Calculated properties

We ran PBEsol + Landauer transport on Ti at the Σ3 (111)[1-10] STGB of Mo (bcc) (substituting for Mo, 2.91 solute atoms per nm²) (remark: the same calculation in r2SCAN missed its lab check on pure metals' clean boundaries; the solute hardly binds there; the solute's site lies off the boundary plane; may not be converged) and found that its specific resistance added to the clean boundary's is 0.006 fΩ m², its specific resistance is 0.779 fΩ m², its mean electron reflection probability is 49.4 % and its Landauer conductance per area is 0.6341 ×10¹⁵ S/m².
When Al at the Σ5 (001) twist grain boundary in fcc Cu (substituting for Cu, 3.13 solute atoms per nm²) is calculated with LAK + Landauer transport (remark: the same calculation in r2SCAN missed its lab check on pure metals' clean boundaries; may not be converged), the specific resistance added to the clean boundary's is 0.045 fΩ m², the specific resistance is 0.202 fΩ m², the mean electron reflection probability is 18.2 % and the Landauer conductance per area is 0.9029 ×10¹⁵ S/m².